DFT results

Within r2SCAN with semicore states, an O atom (bonded to 1 In, 1 Ga and 1 Zn at 1.83 to 2.17 Å) in InGaZnO$_4$ (amorphous, low density, 4.75 g/cm³) (defect-free, melt-quenched sample 7) (remark: such values missed their lab check; a learned potential made the glass) is found to have a quadrupole coupling C_Q of ¹⁷O of 3.61 MHz.
A $\mathrm{Gd_{Nb}}$ center in ζ-Nb$_2$O$_5$ (using elemental reference phases for the atomic chemical potentials) was studied in HSE06 (remark: a hybrid suits this metal reservoir poorly; the guest's 4f shell is frozen; not checked against measurements), where its formation energy with Fermi level in mid gap equals 1.32 eV, its most stable charge with Fermi level in mid gap equals -2 e, its formation energy with Fermi level at valence band top (charge 0) equals 3.19 eV, its formation energy with Fermi level at valence band top (charge -1) equals 4.34 eV and its formation energy with Fermi level at valence band top (charge -2) equals 5.49 eV.
A surface Mo atom (bonded to H and 10 Mo, and to C of the adsorbate; level with the adsorbate-free surface's top heavy atom; one of 3 alike) beside intact adsorbed (2,4-dimethylpentadienyl)(ethylcyclopentadienyl)ruthenium on bare Mo(110) (coverage 0.89 per nm²) was studied in r2SCAN on r2SCAN+rVV10 geometries (remark: partly dissociated, with a bond stretched by over 18%), where its Bader charge of Mo (ground state) equals 0.11 e, its Bader charge of Mo (with the core hole, counting its charge) equals -0.33 e and its range of the initial-state Mo 3d5/2 shifts over the like atoms (highest less lowest) equals 0.08 eV.
the Σ5 (001) twist grain boundary in CsCl-type RhAl was studied in PBEsol (remark: not checked against measurements), where its work of separation equals 3.55 J/m².
Within DD-PBE0, substitutional N on the O site in amorphous In-Zn-O (In:Zn = 2:1) (3-fold O site, pre-defect bonds to In of 2.04/2.05/2.11 Å) (remark: a learned potential made the glass; not checked against measurements, and a related check on crystals missed; one site in one model; includes a lasting rearrangement of the glass) is found to have a transition level below conduction band (+1/-1) of 0.86 eV and a transition level above valence band (+1/-1) of 1.68 eV.
the reaction of adsorbed N,N'-dimethylacetamidinate with adsorbed CH$_3$OH to give adsorbed N,N'-dimethylacetamidine and adsorbed CH$_3$O on Ni(111) (HMe-amd: N,N'-dimethylacetamidine, Me-amd: N,N'-dimethylacetamidinate) was studied in rev-vdW-DF2 (remark: this method missed its lab check), where its activation barrier from the separately adsorbed reactants equals 0.20 eV.
the ionizing electron–Pt(OH)$_2$ collision producing Pt(OH) + OH⁺ + 2e in the gas phase was studied in B2GP-PLYP-D3(BJ)//ωB97X-D3(BJ) (remark: not checked against measurements; a ground state's spin is unsure), where its thermochemical threshold energy at 0 K equals 16.38 eV.
The band of the bend of OH bonded to Si (the 2nd highest in wavenumber of 3 such; one mode per cell) at the reacting site after the step O-SiH2I* + H2O → O-SiH2(OH)* + HI (earlier: SiH2I2 binds at O-H and loses I as HI) on Q³ α-cristobalite SiO$_2$(101) surface (4.9 SiOH nm⁻²) (supercell cross-section 1.6 nm²) was studied in PBEsol (remark: not checked against measurements; the product may have lower forms; rough, from few k-points), where its infrared intensity (per cell, summed over both in-plane directions) equals 160 km/mol.
Within optB88-vdW//r2SCAN+rVV10, tricarbonyl(cycloheptatriene)molybdenum adsorbed on a full inhibitor layer of 3-hexyne (bound by hexyne → C6H9* + ½ H2; 3.4 per nm²) on W (110), bare (simulation cell cross-section 1.48 nm²) (remark: not checked against measurements) is found to have a molecular adsorption energy (negative if bound) of -0.74 eV.
Within r2SCAN, diffusion of the Si vacancy along the coincidence interface of tetragonal MoSi2(110) with Ti(0001) (coincidence lattice with 4:9 surface cells, θ = 0.1°, ε(Ti) = 2.8%, 2.5%) (remark: this method missed its lab check; an idealized interface) is found to have a segregation energy from the same defect in bulk MoSi2 (negative if bound) of -1.78 eV.
An H on metal at an O vacancy holding two H (charge 0) in amorphous indium-zinc oxide (5:1 In:Zn) was studied in HSE06 on r2SCAN geometries (remark: such values missed their lab check, which had only other elements; a learned potential made the glass), where its size of the quadrupole coupling C_Q of ²H (mean over 4 sites) equals 0.041 MHz, its size of the quadrupole coupling C_Q of ²H (lowest of 4 sites) equals 0.026 MHz, its size of the quadrupole coupling C_Q of ²H (highest of 4 sites) equals 0.054 MHz and its scatter (1σ) of the size of the quadrupole coupling C_Q of ²H (over 4 sites) equals 0.012 MHz.
the reaction CH3NC(CH3)NCH2* → CH3NC(CH3)NCH* + H* on Al/Ni-terminated NiAl(110) was studied in harmonic transition-state theory on optB88-vdW//rev-vdW-DF2 (remark: the same calculation in rev-vdW-DF2 missed its lab check on barriers), where its log10 of the forward rate constant in s⁻¹ (200 °C) equals 6.6, its log10 of the forward rate constant in s⁻¹ (300 °C) equals 7.8, its log10 of the forward rate constant in s⁻¹ (400 °C) equals 8.6, its log10 of the backward rate constant in s⁻¹ (300 °C, per site at unit coverages) equals 9.4 and its log10 of the reaction probability per collision from the gas (300 °C) equals 0.0.
a (10-10) slab in vacuum with 6 cation layers cleaved from bulk wurtzite GaN (space group P6_3mc) (cell: 2×1, cell area: 33 Å², HF uptake: 3 per face per cell) was studied in r2SCAN on r2SCAN+rVV10 geometries (remark: not checked against measurements), where its surface energy (mean of both faces, relative to the crystal and free HF at 0 K) equals -1.1 J/m², its energy relative to the bulk wurtzite (P63mc) phase and free HF at 0 K equals -181.6 meV per cation and its energy change from the bare film (per HF taken up, negative if favorable) equals -2.016 eV.
Within HISS, one F atom replacing one O atom in amorphous In-Ga-Zn oxide (In:Ga:Zn atomic ratio 4:2:3) (oxygen position formerly bound to zinc (2.08 Å) and indium (2.11, 2.18, 2.21 Å), electron chemical potential at the CBM, atomic references ½F$_2$ and ½O$_2$) (remark: a learned potential made the glass; not checked against measurements; one site in one model) is found to have a formation energy (charge +1) of -0.82 eV and a formation energy (charge -1) of 0.65 eV.
the gas-phase dissociation TiCpH3 → TiCpH2 + H was studied in B2GP-PLYP-D3(BJ)//ωB97X-D3(BJ) (remark: not checked against measurements), where its bond dissociation energy at 0 K equals 2.40 eV.
Within optB88-vdW//rev-vdW-DF2, Al(C2H5)2Cp adsorbed on Al-terminated RuAl(100) (remark: the same calculation in rev-vdW-DF2 missed its lab check on binding energies) is found to have a harmonic free energy of adsorption at 10 Pa (200 °C) of -0.36 eV, a harmonic free energy of adsorption at 10 Pa (300 °C) of -0.03 eV and a harmonic free energy of adsorption at 10 Pa (400 °C) of 0.29 eV.
the gas-phase reaction BiH2(OiPr) → BiH + iPrOH was studied in transition-state theory on PBE0-D3(BJ) (remark: not checked against measurements; the products need a change of spin), where its log10 of the high-pressure rate constant in s⁻¹ (200 °C) equals -2.7, its log10 of the high-pressure rate constant in s⁻¹ (300 °C) equals 0.1 and its log10 of the high-pressure rate constant in s⁻¹ (400 °C) equals 2.1.
the aqueous equilibrium [Ga(H2O)6]³⁺ + NCS⁻ ⇌ [Ga(NCS)(H2O)5]²⁺ + H2O (ligand, in any protonation state: thiocyanate) was studied in r2SCAN-D4/SMD//B3LYP-D4 with 12 explicit outer waters (remark: the same calculation in ωB97M-V/SMD missed its lab check; the method's mean absolute error on like measurements is 1.9 log units), where its log10 of the binding constant at 25 °C equals -2.6.
The reaction Si-OH + HF → Si-F + H2O of one molecule with one Si-OH bond in a-SiO$_2$ (1 OH per 6 Si, Si$_{36}$O$_{75}$H$_6$ supercell) (for a representative 1.61 Å bond between the Si under attack (bound to 4 O) and the leaving-group O (bound to 1 H and 1 Si, bond angle 124°)) was studied in rev-vdW-DF2 on r2SCAN+rVV10 geometries (remark: the same calculation in r2SCAN+rVV10 missed its lab check on reaction energies; the glass is a bond-switching model), where its reaction energy (from the free gas and the empty glass, with the by-product removed to the gas, negative if favourable) equals -0.23 eV.
CN_ad → C$_{ad}$ + N_ad on Al/Ir-terminated IrAl(110) was studied in harmonic transition-state theory on optB88-vdW//rev-vdW-DF2 (remark: the same calculation in rev-vdW-DF2 missed its lab check on barriers), where its log10 of the forward rate constant in s⁻¹ (200 °C) equals -13.7, its log10 of the forward rate constant in s⁻¹ (300 °C) equals -9.2, its log10 of the forward rate constant in s⁻¹ (400 °C) equals -5.9 and its log10 of the backward rate constant in s⁻¹ (300 °C, per site at unit coverages) equals 1.2.
electron-impact dissociative attachment of ClO$_3$F gas forming ClO$_2$F and O⁻ was studied in r2SCAN-D4//ωB97X-D3(BJ) (remark: not checked against measurements), where its thermochemical threshold energy at 0 K equals 0.84 eV.
Within B2GP-PLYP-D3(BJ)//ωB97X-D3(BJ), gaseous HI (name: hydrogen iodide) (remark: not checked against measurements; spin-contaminated) is found to have an anion vertical detachment energy (the anion is in loosely held pieces) of 2.29 eV.
An O atom (bonded to 3 In and 1 Ga at 2.08 to 2.25 Å) in non-crystalline In–Ga–Zn oxide with [In]:[Ga]:[Zn] = 2:1:2 (defect-free, melt-quenched sample 2) was studied in r2SCAN with semicore states (remark: such values missed their lab check; a learned potential made the glass), where its quadrupole coupling C_Q of ¹⁷O equals 2.61 MHz.
gaseous GaMe2(OSiMe3)⁺ (doublet, cation of: dimethyl(trimethylsiloxo)gallium) was studied in ωB97X-D3(BJ), where its Hirshfeld charge on the Ga atom equals 0.65 e, its Hirshfeld charge on each methyl ligand equals -0.08 e, its Hirshfeld charge on the trimethylsiloxo ligand equals 0.50 e, its Hirshfeld spin population on the Ga atom equals 0.00, its Hirshfeld spin population on each methyl ligand equals 0 and its Hirshfeld spin population on the trimethylsiloxo ligand equals 0.99.